Computed values

We ran a learned potential, Reuss's bound at 300 K, on a structure that the potential relaxed and DFT didn't on K3Y(BO3)2 (Pnnm) and found that its Reuss-averaged bulk modulus BR at 300 K (ML potential) is 67.5 GPa.
We ran a learned potential, Reuss's bound at 300 K, on a structure that the potential relaxed and DFT didn't on Nb3AsTe3 (P63/m) and found that its Reuss-averaged bulk modulus BR at 300 K (ML potential) is 75.4 GPa.
We ran a learned potential, Reuss's bound at 300 K, on a structure that the potential relaxed and DFT didn't on Zr5Bi3As (P63/mcm) and found that its Reuss-averaged bulk modulus BR at 300 K (ML potential) is 101.9 GPa.
When AgZnIn4 (I422) is calculated with PET-OMAD, Reuss's bound at 300 K, on a structure that the potential relaxed and DFT didn't, the Reuss-averaged bulk modulus BR at 300 K (ML potential) is 50.2 GPa.
We ran a learned potential, Reuss's bound at 300 K, on a structure that the potential relaxed and DFT didn't on Li6AuZn (Pm-3) and found that its Reuss-averaged bulk modulus BR at 300 K (ML potential) is 27 GPa.
When BaRh2Si2 (I4/mmm) is calculated with PET-OMAD, Reuss's bound at 300 K (on a structure that the potential relaxed and DFT didn't), the Reuss-averaged bulk modulus BR at 300 K (ML potential) is 63 GPa.
When MgIrGe (Pnma) is calculated with a learned potential, Reuss's bound at 300 K, on a structure that the potential relaxed and DFT didn't, the Reuss-averaged bulk modulus BR at 300 K (ML potential) is 131.7 GPa.
We ran PET-MAD, Reuss's bound at 300 K, on a structure that the potential relaxed and DFT didn't on PaNi2 (Fd-3m) and found that its Reuss-averaged bulk modulus BR at 300 K (ML potential) is 163.9 GPa.
When YPd2Ga (Pnma) is calculated with a learned potential, Reuss's bound at 300 K, on a structure that the potential relaxed and DFT didn't, the Reuss-averaged bulk modulus BR at 300 K (ML potential) is 113.6 GPa.
We ran a learned potential, Reuss's bound at 300 K, on a structure that the potential relaxed and DFT didn't on MoGa2Al3 (P6322) and found that its Reuss-averaged bulk modulus BR at 300 K (ML potential) is 114.4 GPa.
We ran a learned potential, Reuss's bound at 300 K, on a structure that the potential relaxed and DFT didn't on Co2BeSi (Fm-3m) and found that its Reuss-averaged bulk modulus BR at 300 K (ML potential) is 219 GPa.
When praseodymium aluminate (R-3c) is calculated with a learned potential, Reuss's bound at 300 K, on a structure that the potential relaxed and DFT didn't, the Reuss-averaged bulk modulus BR at 300 K (ML potential) is 201.1 GPa.
We ran a learned potential, Reuss's bound at 300 K, on a structure that the potential relaxed and DFT didn't on Al3Ge5Si2As2 (P-4m2) and found that its Reuss-averaged bulk modulus BR at 300 K (ML potential) is 76.3 GPa.
When YbAuCd (P-62m) is calculated with PET-OMat, Reuss's bound at 300 K, on a structure that the potential relaxed and DFT didn't, the Reuss-averaged bulk modulus BR at 300 K (ML potential) is 52.6 GPa.
We ran PET-MAD, Reuss's bound at 300 K (on a structure that the potential relaxed and DFT didn't) on LaIrP (I41md) and found that its Reuss-averaged bulk modulus BR at 300 K (ML potential) is 121 GPa.
When OsTe2 (Pa-3) is calculated with a learned potential, Reuss's bound at 300 K, on a structure that the potential relaxed and DFT didn't, the Reuss-averaged bulk modulus BR at 300 K (ML potential) is 144.2 GPa.